Computed values

crystal & case & theory & remark & largest change in C-N bond length on adsorption [Å] \\
\hline
Hf(NEtMe)4 adsorbed on bare Ti(0001) & undissociated, 0.64 molecules/nm² & r2SCAN+rVV10 & the slab's magnetism is unchecked; the slab's magnetism is probably much exaggerated; at best metastable, as a reacted form is lower in r2SCAN+rVV10 & 0.042 \\